Computed values

formula & space group & method & theoretical SOC-corrected band gap [eV] \\
\hline
rhombohedral CdHgTeSe & R3m & r2SCAN+rVV10 & 0.00 \\